C₁₀H₆Br₂N₂O₄ [P-1] by rVV10 -> calculated bandgap energy 1.2 eV